Computed values

With r2SCAN+rVV10, we obtain for orthorhombic LaRh (010) on a cubic BaSnO3 (100) substrate (remark: this method failed a lab check: work of separation) a work of separation of 3.64 J/m². With r²SCAN, we obtain for MgO8Si2V3 in R-3m a largest atomic moment of 2.03 μB, a magnetisation of 0.00 T and a lead of parallel spins over the best other order of -383 meV per magnetic atom. With r2SCAN+rVV10 with HSE06 band edges, we obtain for Fm-3m Al(111) on I41/amd YPO4(110) (remark: this method failed a lab check: a barrier's change between two metals on one substrate) an electron barrier of 2.32 eV and a hole barrier of 5.55 eV. Calculations on cubic BaF2 (111) on a rhombohedral Sb2Te3 (0001) substrate with r2SCAN+rVV10 yield a work of separation of 0.235 J/m², a shortest distance across of 3.85 Å and an interface dipole of 0.0614 eV. Calculations on rutile RuO2 (110) on a cubic BaSnO3 (100) substrate with r2SCAN+rVV10 yield a shortest distance across of 1.93 Å and an interface dipole of 0.894 eV. With r2SCAN+rVV10 with HSE06 band edges, we obtain for Pm-3m FeCo(110) on Pm-3m SrTiO3(100), fit 2 (remark: this method failed a lab check: a barrier's change between two metals on one substrate) an electron barrier of 0.286 eV and a hole barrier of 3.05 eV. With r²SCAN, we obtain for AsBeK in Pnma a smallest cell that fits Si(111) within 2% of 205 Å² and a strain at the best simple match to Si(111) of 4.1 %. Calculations on Pt (001) on a LaAlO3 (10−10) substrate with r2SCAN+rVV10 (remark: this method failed a lab check: a work of adhesion's change between two substrates) yield a work of separation of 1.30 J/m², a work of adhesion (at most twice the metal's surface energy) of 1.30 J/m² and a contact angle of 119 degrees. With r²SCAN, we obtain for HfTi2In in P4/mmm a density of 8.32 g/cm³, an energy above competing phases of 14 meV/atom, a cohesive energy of 4.71 eV/atom and a states at Fermi level of 0.77 per eV per atom. With r2SCAN+rVV10, we obtain for cubic BeS (110) on a cubic ZnGa2O4 (110) substrate a work of separation of 1.44 J/m², a shortest distance across of 1.53 Å and an interface dipole of 0.179 eV. With r2SCAN+rVV10 with HSE06 band edges, we obtain for cubic CaS (100)/tetragonal Sr2ZnN2 (001), fit 2 a valence offset (film less substrate) of -2.29 eV and a conduction offset (film less substrate) of -0.520 eV. Calculations on Fm-3m LiF(100) on R3m MoS2(0001) with r2SCAN+rVV10 with HSE06 band edges yield a valence offset (film less substrate) of -3.64 eV and a conduction offset (film less substrate) of 6.80 eV.